{"formula": "Nb2Pt2S6TeSe", "sg": "No. 8", "xc": "GFN1-xTB (tight binding)", "remark": "doubtful: it relaxed to a cell whose proportions differ from the given one's by over 8%", "near-Fermi-level density of states (DOS, window half-width ≈ 0.4 eV) [states/eV per atom]": 0.615, "maximum zone-centre vibrational frequency of the computational cell [cm^-1]": 336.6}
{"formula": "La2O3", "sg": "No. 12", "case": "N_O (6-fold site), 1-in-18 doping, with -1% equibiaxial strain parallel to (11-20)", "xc": "vdW-DF-C09", "remark": "doubtful", "total spin moment per cell [μB]": 1}
{"formula": "Mg2AlGa3Ge2N8", "sg": "No. 8", "xc": "PET-OMAD-S (machine-learned potential)", "mean atomic volume [Å^3/atom]": 11.6}
{"formula": "Rh5PtNi2", "sg": "Cm", "xc": "DFT-HSE06", "calculated E_gap [eV]": 0.00}